When thermally activated ALD of Ni on nickel (111) with a NiCl2 half-cycle followed by the AlH3(N(CH3)3) half-cycle (doses: 10 Pa for 2 s then 100 Pa for 10 s, with 5 s purges) is calculated with a mean-field microkinetic model on r²SCAN+rVV10//rev-vdW-DF2 (worse than guessing on published processes) (remark: this model missed its lab check; growth may be false or begin too cold, as the functionals may put it too far downhill; some by-products' volatility is assumed; unlimited, CVD-like growth from an endless supply of gas, off the film's composition, with solid C favoured; the co-reactant alone keeps depositing its own metal), the net growth per cycle (GPC) of Ni at 400 °C is 42 atoms/nm².